DFT results

An F atom (bonded to C; F-C 1.43 Å; one of 2 alike) of intact adsorbed hexafluorobutadiene on bare, unpassivated (001) surface of the monoclinic polymorph of HfO2 (adsorption density 0.95 nm⁻²) was studied in HSE06 ΔSCF on r2SCAN+rVV10 geometries (remark: not checked against measurements; the surface is metastable, as it has a lower form; at best metastable, as a reacted form is lower; a bond of the surface opens), where its core-level F 1s binding-energy shift relative to F bonded to C in gaseous C4F6, a mean over 2 such atoms equals -2.92 eV.